Simulation summary

CaHf2O5 [Cmcm], -0.75% equibiaxial strain in (001) by DFT-r2SCAN => m_e* 0.50 m_0